a-IGTO (Sn:In:Ga = 42:31:27); r2SCAN+rVV10 (remark: a learned potential made the glass; this method failed its lab check; its conductivities tend to be low); vibrational thermal conductivity at 100 K in the Allen–Feldman model 0.443 W/m-K; vibrational thermal conductivity at 150 K in the Allen–Feldman model 0.591 W/m-K; vibrational thermal conductivity at 200 K in the Allen–Feldman model 0.693 W/m-K; vibrational thermal conductivity at 250 K in the Allen–Feldman model 0.764 W/m-K; vibrational thermal conductivity at 400 K in the Allen–Feldman model 0.876 W/m-K; vibrational thermal conductivity at 500 K in the Allen–Feldman model 0.910 W/m-K